First-principles data

crystal; case; method; remark; result
pristine Ru(0001); reaction C6H6 → C6H5* + H* (by C-H scission), 1.01 nm² surface unit cell; rev-vdW-DF2//r²SCAN+rVV10; not checked against measurements; ΔE, separated reactants → adsorbed products -2.05 eV
step in which adsorbed MoCl4 and adsorbed B react to give adsorbed MoCl3 and adsorbed BCl on Mo(111); -; rev-vdW-DF2; this method puts whole depositions too far uphill; energy of reaction with all species adsorbed separately -1.35 eV